interstitial H near the a-Al$_2$O$_3$/a-SiO$_2$ interface, 2.1 Å from interface 1 in a-Al$_2$O$_3$, bonded to 1 O for q = +1 and to 2 Al for q = -1 by TASK (remark: one site in one model; a metastable level in HSE06; its depth differs with its charge; the same calculation in HSE06 missed its lab check) → +1/0 trap level above the valence band edge of amorphous Al$_2$O$_3$ 4.27 eV, 0/-1 trap level above the valence band edge of amorphous Al$_2$O$_3$ 1.05 eV